Computed values

| Formula | Symmetry | Case | Functional | Remark | Result |
|---|---|---|---|---|---|
| 4H-carborundum | - | Ag diffusing interstitially, path: the lowest for long-range travel within one plane, charge +1 | HSE | a rival form or path lies close; not checked against measurements | lowest principal value of the saddle's elastic dipole less the ground state's orientation average (positive if it expands the crystal) -4.3 eV; middle principal value of the saddle's elastic dipole less the ground state's orientation average (positive if it expands the crystal) -0.9 eV; highest principal value of the saddle's elastic dipole less the ground state's orientation average (positive if it expands the crystal) 12.2 eV |
| N2H4* → 2 NH2* on Cl-precovered Rh(111) (6.0 Cl/nm²) | - | slab cell with a surface area of 1.01 nm² | harmonic transition-state theory on rev-vdW-DF2 | this method missed its lab check on clean surfaces' barriers; the barrier may be too low, as DFT didn't follow the whole path | log10 of the forward rate constant in s⁻¹ (200 °C) 7.2; log10 of the forward rate constant in s⁻¹ (300 °C) 8.5; log10 of the forward rate constant in s⁻¹ (400 °C) 9.5; log10 of the backward rate constant in s⁻¹ (300 °C, per site at unit coverages) 2.5 |
| hexagonal tantalum disilicide (TaSi₂) | P6₂22 | Ag diffusion by exchange with a vacancy, on Ta's site, paired with a vacancy of Ta | optB86b-vdW on r²SCAN geometries | not checked against measurements; an upper bound; a lower path may be missing; activation energies built on it missed their lab check | migration barrier (in all three dimensions) 5.35 eV; top of the highest hop in which the guest moves (above the lowest guest-vacancy pair) 3.76 eV |
| low-density a-InGaZnO₄ (ρ = 4.75 g/cm³) | - | O atom (of a hydroxyl; neighbours Zn at 1.91 Å (which has 3 O), Ga at 1.95 Å (4 O); H at 0.972 Å; 0.97 Å from the defect) at interstitial H (charge +1; as a hydroxyl; nearest metals Zn at 2.4 Å, Ga at 2.5 Å, Zn at 2.7 Å, Zn at 3.3 Å and Zn at 3.3 Å) | LAK ΔSCF on r²SCAN geometries | a learned potential made the glass; includes a lasting rearrangement of the glass; without the cell's charged background, about 0.2 eV higher per unit of positive charge | core-level O 1s binding-energy shift (relative to its element's mean in the defect-free film) 2.24 eV |
| Ru(Me-amd)2 adsorbed on Ru(10-15) | - | Me-amd: N,N'-dimethylacetamidinate | r²SCAN+rVV10//rev-vdW-DF2 | the same calculation in rev-vdW-DF2 missed its lab check | formation energy (against Ru(s), CH4(g), NH3(g) and H2(g)) 5.59 eV |
| the reaction SiHCl3* → SiHCl2* + Cl* on Si-terminated hexagonal MoSi2(10-11) | - | - | harmonic transition-state theory on RPBE//rev-vdW-DF2 | the saddle is mainly another motion than the bond's breaking; further bonds break past the saddle | log10 of the backward rate constant in s⁻¹ (300 °C, per site at unit coverages) 4.8; log10 of the reaction probability per collision from the gas (300 °C) -12.0 |
| O vacancy decorated with 2 H atoms near the (001) interface of monoclinic HfO₂ on amorphous SiO₂ | - | 1.5 Å into the monoclinic HfO2 from interface 1 | HISS | one site in one model; a metastable level in HSE06; the passivant doesn't stay bonded at the defect; its depth differs with its charge; the same calculation in HSE06 missed its lab check | transition level above valence band of monoclinic HfO2 (+3/+2) 1.85 eV |
| m-hafnium(IV) oxide | - | F replacing O complexed with C replacing O, charge +2, at a 3-fold site of O, C1 symmetry | r²SCAN | - | bond length C-O (at the defect) 1.464 Å; mean distance from F to 3 Hf neighbours (for the defect's F) 2.206 Å; net spin moment 1 μB |
| (001)-oriented polar orthorhombic Hf₀.₅Zr₀.₅O₂ (space group Pca2_1) between short-circuited titanium-terminated TiN(111) electrodes | - | 8 cation planes thick, ordered alloy, rock-salt TiN strained to fit the film, abrupt single-domain model, polarization counted from cubic fluorite, polarized from bottom to top, with one O vacancy between cation planes 1 and 2 from the bottom, on a site that is fourfold in the bulk, one per 79 Å², neutral cell | LDA on r²SCAN+rVV10 geometries | not checked against measurements; the film became distorted at an interface | vacancy formation energy (relative to O2 at 0 K, uncorrected) 6.37 eV |
| hydroxyl-terminated α-Al₂O₃(0001) (15.3 μ-OH/nm²) | - | band of the O-H stretch of OH bonded to two Al (the higher in wavenumber of 2 such; 3 modes per cell) at the reacting site before the step O-H* + HfI4 → O-HfI3* + HI, 1.4 nm² cell | GGA-PBEsol | not checked against measurements | infrared intensity (per cell, field normal to the surface) 35 km/mol |
| Y adatom on free-standing 1L 1H-TaS₂ with one top-face S atom exchanged for O | - | where it lands from above, in a periodic sheet of 48 atoms | rev-vdW-DF2 | - | work function (on the atom's side) 4.76 eV |
| wurtzite aluminium nitride | P6₃mc | As interstitial defect, charge -1 | r²SCAN + T-matrix | not checked against measurements; the defect's scattering is probably a little low; a weak resonance can come from the cell's size; rough, as an atom is too loosely held to be harmonic | resonant phonon-scattering frequency 1.8 THz |
| bare monoclinic ZrO2(-111) | - | etch step CF3I(g) → CF3 (on 1 O and 1 Zr) + I (on 2 Zr) (CF3I breaking its C-I bond), 1.33 nm² cell | r²SCAN+rVV10 | charges from the smooth valence density | total Bader charge of the atoms that came from the gas (at the transition state) -0.23 e; total Bader charge of the atoms that came from the gas (with the products adsorbed) -0.08 e |
| Sc(CH3)Cl2 adsorbed on Al/Sc-terminated Al3Sc(111) | - | - | rev-vdW-DF2 | - | Sc-Cl bond length within the adsorbate 2.51 Å |
| amorphous In-Ga-Zn oxide (In:Ga:Zn = 10:1:1) | - | In atom (bonded to 6 O; 3.59 Å from the defect) at interstitial H (charge -1; as H on metal; nearest metals In at 1.9 Å, In at 2.2 Å, In at 2.5 Å, In at 3.4 Å and In at 3.6 Å) | HSE06 on r²SCAN geometries | such values missed their lab check, which had only other elements; a learned potential made the glass; usually not the lowest form at this charge; includes a lasting rearrangement of the glass; the sign means little, as η is near 1 | quadrupole coupling C_Q of ¹¹⁵In -60 MHz |
| clean Ge(001) 2×1 | - | reaction Si3H8(g) → Si2H5* + SiH3* (dissociative adsorption; the two halves go to facing atoms of two dimer rows) at whichever two nearby dimer atoms give the lowest path (bare Ge and bare Ge), 2.56 nm² cell | transition-state theory on r²SCAN+rVV10 | this method missed its lab check on barriers | log10 of the rate of crossing the barrier in s⁻¹ (from the gas at 1 Torr, per free site, 300 °C) 0.7; log10 of the rate of crossing the barrier in s⁻¹ (from the gas at 1 Torr, per free site, 400 °C) 0.6; log10 of the rate of crossing the barrier in s⁻¹ (from the gas at 1 Torr, per free site, 500 °C) 0.6; log10 of the rate constant of crossing the barrier in s⁻¹ (from the adsorbed state, 300 °C) 7.1; log10 of the rate constant of crossing the barrier in s⁻¹ (from the adsorbed state, 400 °C) 7.8; log10 of the rate constant of crossing the barrier in s⁻¹ (from the adsorbed state, 500 °C) 8.4 |